* LaYO3 (C2/m): r2SCAN meta-GGA mean electronic relative permittivity 4.288, long-wavelength refractive index (mean over directions) 2.071
* NiPdTiSi (F$\bar{4}$3m, No. 216): MACE-MPA-0 (machine-learned potential) lowest optical phonon at the zone centre (negative if imaginary) 103.0 cm⁻¹
* Au$_{2}$NiF$_{8}$ (C2/m, No. 12): r2SCAN+rVV10 (remark: doubtful) mean electron effective mass 0.94 electron masses
* Pd$_{2}$IrNb$_{3}$ (P4/mmm, No. 123): HSE06 hybrid DFT formation energy -0.48 eV per atom
* ordered Ba$_{0.25}$Sr$_{0.75}$O$_{2}$ (Immm, No. 71): RPA@r2SCAN formation energy -2.14 eV per atom
* CaB$_{2}$ZrO$_{6}$ (R$\bar{3}$c, No. 167): HSE06 hybrid DFT theoretical band gap 6.36 eV
* ZnHgCd$_{2}$Te$_{4}$ (P3m1, No. 156): DFT-LDA theoretical band gap 0.24 eV
* InCuRu (P4/nmm, No. 129): HSE06 hybrid DFT (remark: without LO-TO splitting) highest zone-center phonon frequency 276 cm⁻¹